Computed values

PBEsol gives monoclinic Al8Nb3Ti in Cm a density of states within about 0.4 eV of the Fermi energy of 0.443 states/eV per atom and an energy relative to the composition-weighted average of TiAl2 and NbAl2 in their Cmmm forms of -3.269 meV/atom.
LDA predicts that tetragonal Ga3PdPt4Sr2 in P-4m2 has a density of states within about 0.4 eV of the Fermi energy of 0.443 states/eV per atom.